Simulation summary

compound	space group	system	functional	remark	result	expt.
Hf2Zr2TiN5	C2/m	neutral N vacancy (next to 2 Hf, 1 Ti and 3 Zr), 30-atom cell	GGA-PBEsol	-	density of electronic states g(E) within roughly 0.4 eV on either side of the Fermi level 0.369 states/eV per atom	-
rutile MnF2	P42/mnm	(001) surface, 9.9 Å film	GGA-PBEsol	not the ground state; doubtful: differences from other cells or methods may come from unequal k-meshes, smearings or other settings	largest local magnetic moment (spin contribution) 3.976 Bohr magnetons	-
HfZrN2	P-3m1	Bi substituting for Hf, 1 in 8	r²SCAN	-	density of electronic states g(E) within roughly 0.4 eV on either side of the Fermi level 0.247 states/eV per atom	-
MoPt2-type VPt₂	-	(010) facet, thickness t = 9.6 Å	GGA-PBE	-	work function φ 4.78 eV	-
NaPb₂LaTi₄O₁₂	P4̄2m	-	GGA-PBE	-	theoretical density 6.550 g/cm^3; avg. NN distance rNN 2.099 Å; lattice parameter a 5.540 Å; length of lattice vector c 7.926 Å; average bond length from Pb to its 12 closest atoms 2.817 Å	-
Ga₄ScAl₃O₁₂	P1	-	GGA-PBEsol	-	theoretical density 4.753 g/cm^3; avg. NN distance rNN 1.836 Å; lattice parameter a 6.069 Å; b-axis length 6.319 Å; length of lattice vector c 6.509 Å; average bond length from Al to its 4 closest atoms 1.831 Å	-
BiS₂	C2/m	(001) facet, thickness t = 4.4 Å	TPSS	-	VBM depth below vacuum 5.56 eV	-
ordered Mg₀.₅Cd₀.₅GeP₂	I4̄	-	vdW-DF-cx	-	ΔEf -0.17 eV per atom	-
2H-SnS₂	P3̄m1	sheet, N = 4 layers	PBEsol+D3(BJ)	-	VBM depth below vacuum 6.42 eV	SnS2 (P-3m1): ionisation energy = 6.44 eV (single crystal, 300 K, slight surface contamination, possible band bending, XPS)
MnFe₂	Fmmm	(001) facet, thickness t = 18.1 Å	MEAM (force field)	-	E_surf 2.31 J/m^2	-
GeSi₂N₄	Pm	neutral Ge-on-Si antisite defect (site 2 of 4), vs. pure elements, 28 atoms/cell	GGA-PBEsol	-	formation energy 2.33 eV	-
Ta₂O₅	Cmmm	(010) facet, thickness t = 19.7 Å	revPBE	doubtful: it includes the strain energy of another functional's geometry	E_surf 0.53 J/m^2	-
wurtzite AlAs	-	neutral As vacancy, supercell size: 36 atoms, chemical potential limit: As-rich	PET-OMat-S (machine-learned potential)	-	formation energy 3.73 eV	-
Hf9Zr	P-6m2	neutral Hf vacancy (site 5 of 5), 40-atom cell	LDA	-	density of electronic states g(E) within roughly 0.4 eV on either side of the Fermi level 0.956 states/eV per atom	-
MnFe₂Ni₃	Pmmm	(110) facet, thickness t = 6.1 Å	MACE-MPA-0 (machine-learned potential)	-	E_surf 2.02 J/m^2	-
SrCu2O3	Pmmn	(100) surface, 4.0 Å film	GGA-PBEsol	-	work function φ 4.36 eV	-